[DFT-PBEsol] RhAs(100) surface (Pnma, No. 62), film 5.6 angstroms in thickness: mean density of states in a window of roughly ±0.2 eV centred on EF = 0.886 states/eV per atom